First-principles data

Calculations on Ir(Mg) in ordered Mg₀.₇₅Cd₀.₂₅Te (space group No. 215) (an ordered alloy) with r²SCAN+rVV10 yield a Bader charge of the Ir atom (defect charge +2) of -0.17 e, a Bader charge of the Ir atom (defect charge 0) of -0.11 e and a Bader charge of the Ir atom (defect charge -1) of -0.28 e.